Computed values

Compound; Case; Method; Remark; Result
O-site vacancy in a low-density amorphous InGaZnO4 model (5.24 g/cm³); 168-atom sample no. 3; hybrid DFT (HSE06); "a learned potential made the glass; not checked against measurements; corrected for the glass's own relaxation"; E_m (long-range, from the deepest site), q = +2 1.84 eV
an O vacancy in amorphous In-Ga-Zn oxide (In:Ga:Zn = 1:3:2); 168-atom sample no. 4; HSE06 (relaxed in HSE06); "a learned potential made the glass; not checked against measurements; corrected for the glass's own relaxation"; E_m (long-range, from the deepest site), q = +2 1.57 eV
interstitial H in non-crystalline Ga-Zn oxide of metal ratio Ga:Zn = 1:1; 162-atom sample no. 6; HSE06 (relaxed in HSE06); "a learned potential made the glass; the activation energy is too high, to judge by measurements"; E_m (long-range, from the deepest site), q = +1 1.35 eV
an O vacancy in amorphous In-Zn oxide (In:Zn = 1:3); 153-atom sample no. 4; HSE06 (relaxed in HSE06); "a learned potential made the glass; not checked against measurements"; E_m (long-range, from the deepest site), q = +2 1.19 eV
interstitial hydrogen in amorphous indium gallium zinc oxide (In:Ga:Zn = 3:1:1); 168-atom sample no. 1; DFT (r2SCAN); "a learned potential made the glass; the activation energy is too high, to judge by measurements"; E_m (long-range, from the deepest site), q = +1 1.29 eV
O vacancy in amorphous In–Ga–Zn–O with a cation ratio In:Ga:Zn of 5:1:3; mean over samples; DFT (r2SCAN); "a learned potential made the glass; not checked against measurements"; E_m (long-range, from the deepest site), q = +2 1.38 eV
interstitial H in amorphous In-Zn oxide (In:Zn = 1:5); mean over samples; hybrid DFT (HSE06); "a learned potential made the glass; the activation energy is too high, to judge by measurements"; E_m (long-range, from the deepest site), q = +1 1.21 eV
O-site vacancy in 1:1 In:Zn amorphous oxide (cation atomic ratio); 162-atom sample no. 6; DD-PBE0; "a learned potential made the glass; not checked against measurements"; E_m (long-range, from the deepest site), q = +2 1.24 eV
interstitial H in amorphous In-Ga-Zn oxide (In:Ga:Zn = 2:1:1); 171-atom sample no. 8; HSE06 (relaxed in HSE06); "a learned potential made the glass; the activation energy is too high, to judge by measurements"; E_m (long-range, from the deepest site), q = +1 1.57 eV
O-site vacancy in 2:1 In:Zn amorphous oxide (cation atomic ratio); 168-atom sample no. 6; DFT (r2SCAN); "a learned potential made the glass; not checked against measurements"; E_m (long-range, from the deepest site), q = +2 0.94 eV
interstitial H in amorphous In-Sn-Zn oxide (In:Sn:Zn = 3:1:2); 145-atom sample no. 4; DFT (r2SCAN); "a learned potential made the glass; the activation energy is too high, to judge by measurements"; E_m (long-range, from the deepest site), q = +1 1.06 eV
O-site vacancy in 5:1 In:Zn amorphous oxide (cation atomic ratio); 174-atom sample no. 4; DFT (r2SCAN); "a learned potential made the glass; not checked against measurements; corrected for the glass's own relaxation"; E_m (long-range, from the deepest site), q = +2 1.28 eV
an O vacancy in amorphous In-Zn oxide (In:Zn = 1:2); mean over samples; HISS; "a learned potential made the glass; not checked against measurements"; E_m (long-range, from the deepest site), q = +2 1.34 eV
O-site vacancy in 3:1 In:Ga amorphous oxide (cation atomic ratio); 180-atom sample no. 2; hybrid DFT (HSE06); "a learned potential made the glass; not checked against measurements"; E_m (long-range, from the deepest site), q = +2 1.75 eV
O vacancy in amorphous In–Ga–Zn–O with a cation ratio In:Ga:Zn of 4:1:1; mean over samples; DD-PBE0; "a learned potential made the glass; not checked against measurements"; E_m (long-range, from the deepest site), q = +2 1.40 eV
interstitial H in non-crystalline Ga-Zn oxide of metal ratio Ga:Zn = 1:2; mean over samples; HSE06 (relaxed in HSE06); "a learned potential made the glass; the activation energy is too high, to judge by measurements"; E_m (long-range, from the deepest site), q = +1 1.44 eV